Simulation summary

amorphous InGaZnO4 of low density (5.53 g/cm³), Ga atom (bonded to 4 O at 1.84 to 1.87 Å) (the lower in coupling of 2 such), defect-free, quenched sample 4 by LAK on r2SCAN geometries (remark: such values missed their lab check; a learned potential made the glass) → nuclear quadrupole coupling constant C_Q of ⁷¹Ga -11.6 MHz